Computed values

At the DD-RSH-CAM level, a F interstitial in rhombohedral Sb2Te3 [R-3m, no. 166] shows a nearest-neighbour distance dNN of F (neighbour: Sb), charge -1 of 1.99 Å.